Computed values

HSE06+D3 run on C2KN3 (space group P2_1/m) finished: theoretical Eg^dir = 4.51 eV, density = 2.23 g/cc
hybrid DFT (HSE06) run on O3RaSb (space group Fm-3m) finished: theoretical Eg^dir = 2.70 eV
hybrid DFT (HSE06) run on Bi2ClO4Sc (space group P4/mmm) finished: theoretical Eg^dir = 2.86 eV
hybrid DFT (HSE06) run on aluminogermanate sodalite Al3ClGe3Na4O12 finished: theoretical Eg^dir = 6.00 eV
hybrid DFT (HSE06) run on BaGeMgS4 (space group I-4) finished: theoretical Eg^dir = 3.53 eV
hybrid DFT (HSE06) run on BrFSn (space group Aem2) finished: theoretical Eg^dir = 3.47 eV